DFT results

With DD-PBE0 on HSE06 geometries, we obtain for B on Ga's site next to Fe on Ga's site in wurtzite GaN [P63mc] (charge -1, spin 2, about C1 symmetry, nucleus: Ga with 4 N at 1.91 to 1.97 Å, 3.19 Å from the atom with the most spin) an e²qQ/h for ⁶⁹Ga of -11.6 MHz and a Voronoi spin population of the atom of 0.008 electrons.

With DD-PBE0 on HSE06 geometries, we obtain for Ge on Ga's site next to Zn on Ga's site in beta-Ga2O3 [C2/m] (charge +1, spin 1/2, on the Ga site with 4 O at a mean 1.84 Å and the Ga site with 4 O at a mean 1.84 Å, about C1 symmetry, nucleus: Ga with 4 O at 1.82 to 1.87 Å, 3.23 Å from the atom with the most spin) (remark: the sign means little, as η is near 1) an e²qQ/h for ⁶⁹Ga of 19.1 MHz.